Crystal  Space group  Theory  Calculated band gap [eV]
Mg6PdHf5Br36  P321  HSEsol  2.47